First-principles data

Formula	Symmetry	System	Method	Remark	Formation energy E_f [eV]
WSSe	Pm	neutral Se vacancy (site 4 of 4), 24-atom cell, from the pure elements	PBE+D3(BJ)	-	2.95
GeSi3O8	P2/m	neutral Si vacancy (site 2 of 2), 48-atom cell, from the pure elements	MACE-MPA-0 (machine-learned potential)	-	13.16
ordered Ge0.25Si0.75	P2/m	neutral silicon self-interstitial, 32-atom cell, Ge-rich	PBEsol	doubtful: it includes the strain energy of another functional's geometry	2.96
Al4PAsSb2	R3m	neutral As-on-P antisite, 32-atom cell, from the pure elements	PBE	-	0.07
ordered K0.5Li0.5Ti2O4	F-43m	neutral oxygen monovacancy (4-fold site), 28-atom cell, from the pure elements	MACE-MPA-0 (machine-learned potential)	-	5.37
monoclinic HfO2	P21/c	neutral hafnium self-interstitial, 24-atom cell, Hf-rich	MACE-MPA-0 (machine-learned potential)	-	5.29
FeB-type HfSi	-	neutral silicon self-interstitial, 32-atom cell, Hf-rich	r2SCAN+D3(BJ)-ATM	-	6.50
In2MnFeO6	P-6m2	neutral oxygen monovacancy (next to 3 Fe), 30-atom cell, from the pure elements	PBEsol	-	2.83
PdSeS	P21/c	neutral Se-on-S antisite, 24-atom cell, from the pure elements	PBEsol	-	0.08
CaBe2Ge2	P4/nmm	neutral beryllium antisite on the germanium site (4-fold site), 30-atom cell, from the pure elements	PET-OMat-S (machine-learned potential)	-	0.45
LiGa	Fd-3m	neutral Ga vacancy, 32-atom cell, Li-rich	MS2	doubtful	0.03
scrutinyite (PbO2)	-	neutral hydrogen at an interstitial site, 24-atom cell, Pb-rich	LDA	doubtful: it includes the strain energy of another functional's geometry	-1.95
hexagonal GeSb4Te7	P-3m1	neutral tellurium antisite on the antimony site (site 2 of 2), 36-atom cell, from the pure elements	optB88-vdW	doubtful: it includes the strain energy of another functional's geometry	1.09
NbMoS4	P-3m1	neutral molybdenum monovacancy, 36-atom cell, from the pure elements	PBE+D3(BJ)	-	6.33
Sc2AlN3	C2/m	neutral aluminum antisite on the scandium site (site 1 of 2), 24-atom cell, from the pure elements	PET-MAD-S 1.6 (machine-learned potential)	-	1.48
HfWO5	Pm	neutral tungsten self-interstitial, 28-atom cell, from the pure elements	r2SCAN	doubtful: it includes the strain energy of another functional's geometry	2.37
ordered Ge0.625Si0.375	P1	neutral germanium monovacancy (site 4 of 5), 32-atom cell, Si-rich	PW91	doubtful: it includes the strain energy of another functional's geometry	2.71
ordered Cd0.2Zn0.8Se	Cm	neutral selenium monovacancy (site 4 of 5), 30-atom cell, from the pure elements	PET-OMat-S (machine-learned potential)	-	3.56
ordered AgGa0.5Al0.5S2	I-4	neutral silver antisite on the sulfur site, 32-atom cell, from the pure elements	WC	doubtful: it includes the strain energy of another functional's geometry	3.69
BiSb3Te6	Cm	neutral antimony monovacancy (site 2 of 3), 30-atom cell, from the pure elements	PET-OMAD-S+D3(BJ) (machine-learned potential)	-	1.28
In2Al4N5P	P3m1	neutral aluminum monovacancy (site 4 of 4), 36-atom cell, from the pure elements	PBEsol	-	1.59
ordered MgTe0.5S0.5	P-4m2	neutral magnesium self-interstitial, 32-atom cell, from the pure elements	PET-MAD-S 1.6 (machine-learned potential)	-	2.31
SnSi2Ge3	P3m1	neutral germanium monovacancy (next to 4 Si), 24-atom cell, from the pure elements	r2SCAN	doubtful: it includes the strain energy of another functional's geometry	2.87
ordered Zn0.25Cd0.75S	P-43m	neutral zinc monovacancy, 32-atom cell, from the pure elements	LDA	doubtful: it includes the strain energy of another functional's geometry	4.44
Cr2CGe MAX phase	P63/mmc	neutral H interstitial, 32-atom cell, from the pure elements	PBEsol	-	0.98
MoSeTe	P63mc	neutral selenium self-interstitial, 24-atom cell, from the pure elements	PBE+D2	doubtful: it includes the strain energy of another functional's geometry	3.28
GeSi2C2Sn	P3m1	neutral Cu interstitial, 24-atom cell, from the pure elements	PET-MAD-S 1.6 (machine-learned potential)	-	2.73
β-TaNO	P21/c	neutral oxygen monovacancy, 24-atom cell, from the pure elements	PBEsol	doubtful: it includes the strain energy of another functional's geometry	5.70
SnSSe	P3m1	neutral sulfur antisite on the selenium site (site 2 of 2), 24-atom cell, from the pure elements	PBE+D3(BJ)	-	-0.26
RhF3	R-3c	neutral fluorine monovacancy, 32-atom cell, Rh-rich	PBEsol	-	1.97
BaTi2As2O	P4/mmm	neutral As-on-Ti antisite, 24-atom cell, from the pure elements	SevenNet-0 (machine-learned potential)	-	3.21
CuAu-ordered GaSb0.5As0.5	-	neutral antimony self-interstitial, 32-atom cell, from the pure elements	PBE+D3(BJ)	doubtful: it includes the strain energy of another functional's geometry	2.86